With r2SCAN+U, we obtain for MnSc2TiO6 [R3] a density-of-states mass of conduction electrons of 13 m_e, a CB effective density of states at 300 K of 1.2e+21 cm^-3, an energy separation to the next conduction band of the same spin of 0.01 eV, a hole effective mass of 24 m_e, a m*<sub>DOS</sub>,h of 24 m_e and a hole effective density of states (Nv) at 300 K of 3e+21 cm^-3. Calculations on Na3Ag3CdBr8 [R-3m] with r2SCAN+rVV10 yield a heat of formation of -1.09 eV per atom.